Computed values

* a-InGaZnO4 (low density, 4.75 g/cc), Ga atom (bonded to 4 O; 2.33 Å from the defect) at interstitial H (charge -1; as a hydroxyl; nearest metals Ga at 2.3 Å, In at 2.6 Å, Zn at 3.0 Å, Ga at 3.1 Å and In at 3.1 Å): HSE06 on r2SCAN geometries (remark: such values missed their lab check; a learned potential made the glass; metals trap two of the electrons, and in HSE06 such forms are almost never as stable as charge +1) quadrupole coupling C_Q of ⁷¹Ga 7.1 MHz